amorphous Zr0.57Al0.27Y0.16O1.53N0.17 was studied in r2SCAN+rVV10 (remark: a learned potential made the glass; this method failed its lab check; its conductivities tend to be low), where its κAF(600 K) equals 1.21 W/m-K. Cr_Al in amorphous O62.5Al25Hf12.5 was studied in HSE (remark: this method missed its lab check; a learned potential made the glass; often inside a band), where its trap level σ over sites (vertical transition +1 → +2, energies from Ev) equals 0.16 eV and its trap level σ over sites (vertical transition 0 → -1, energies from Ev) equals 0.27 eV. amorphous (SiO2)0.753(ZrO2)0.124(TiO2)0.093(B2O3)0.031 was studied in r2SCAN+rVV10 (remark: a learned potential made the glass), where its constant-volume specific heat (harmonic approximation, 500 K) equals 0.869 kJ/(kg K) and its constant-volume specific heat (harmonic approximation, 600 K) equals 0.923 kJ/(kg K). amorphous Ge28As27Te26S19 (at.%) was studied in r2SCAN+rVV10 (remark: a learned potential made the glass), where its constant-volume specific heat (harmonic approximation, 100 K) equals 0.208 kJ/(kg K), its constant-volume specific heat (harmonic approximation, 150 K) equals 0.252 kJ/(kg K), its constant-volume specific heat (harmonic approximation, 200 K) equals 0.274 kJ/(kg K), its constant-volume specific heat (harmonic approximation, 250 K) equals 0.286 kJ/(kg K), its constant-volume specific heat (harmonic approximation, 300 K) equals 0.294 kJ/(kg K) and its constant-volume specific heat (harmonic approximation, 400 K) equals 0.301 kJ/(kg K). Within r²SCAN, amorphous (SiO2)0.718(La2O3)0.173(Al2O3)0.109 (remark: a learned potential made the glass) is found to have a formation energy per atom of -3.176 eV atom⁻¹. Within r²SCAN, amorphous (HfO2)0.701(Y2O3)0.13(ZrO2)0.169 (remark: a learned potential made the glass) is found to have a static dielectric constant of 19.499. Within r²SCAN, amorphous Co74Ti5Si7B14 (at.%) (remark: a learned potential made the glass) is found to have a constant-volume specific heat (harmonic approximation, 500 K) of 0.478 kJ/(kg K) and a constant-volume specific heat (harmonic approximation, 600 K) of 0.485 kJ/(kg K). Within r2SCAN+rVV10, amorphous Sb22S78 (at.%) (remark: a learned potential made the glass) is found to have an average BEC of S of -0.85 e and an average BEC of Sb of 3.02 e. Within r2SCAN+rVV10, amorphous Al78Zr22 oxide (remark: a learned potential made the glass; this method failed its lab check; its conductivities tend to be low) is found to have a κ at 300 K in the Allen-Feldman model of 1.28 W/m-K and a thermal diffusivity at 300 K of 0.515 mm²/s. Within r2SCAN+rVV10, amorphous Hf73Lu16Al11 oxide (remark: a learned potential made the glass) is found to have a constant-volume specific heat (harmonic approximation, 100 K) of 0.120 kJ/(kg K), a constant-volume specific heat (harmonic approximation, 150 K) of 0.177 kJ/(kg K), a constant-volume specific heat (harmonic approximation, 200 K) of 0.222 kJ/(kg K), a constant-volume specific heat (harmonic approximation, 250 K) of 0.257 kJ/(kg K), a constant-volume specific heat (harmonic approximation, 300 K) of 0.282 kJ/(kg K) and a constant-volume specific heat (harmonic approximation, 400 K) of 0.315 kJ/(kg K). amorphous Al57B43 oxide was studied in r²SCAN (remark: a learned potential made the glass), where its static dielectric constant equals 6.354. amorphous (HfO2)0.689(TiO2)0.219(La2O3)0.093 was studied in r2SCAN+rVV10 (remark: a learned potential made the glass), where its ε∞ equals 4.44 and its static dielectric constant equals 23.4. Within HSE, Ag_i in amorphous O71.43Nb28.57 (site-averaged) (remark: this method failed its lab check; a learned potential made the glass; the carrier often lies away from the defect) is found to have a (0/+) charge transition level above the VBM of 3.94 eV, a (0/+) charge transition level below the CBM of 0.37 eV, a (-/0) charge transition level above the VBM of 4.00 eV, a (-/0) charge transition level below the CBM of 0.31 eV, a (-/+) charge transition level above the VBM of 3.97 eV and a (-/+) charge transition level below the CBM of 0.34 eV. amorphous Zr75Ti18Si7 was studied in r²SCAN (remark: a learned potential made the glass; some cells are partly ordered), where its constant-volume specific heat (harmonic approximation, 500 K) equals 0.310 kJ/(kg K) and its constant-volume specific heat (harmonic approximation, 600 K) equals 0.312 kJ/(kg K). Within r²SCAN, F_i in amorphous O60Y40 (site-averaged) (remark: the same calculation in HSE06 failed its lab check; a learned potential made the glass) is found to have a (-/0) charge transition level above the VBM of 0.29 eV. Within r2SCAN+rVV10, amorphous Zr48Ta29Al18Si5 oxide (remark: a learned potential made the glass) is found to have a mass density of 5.80 g cm⁻³.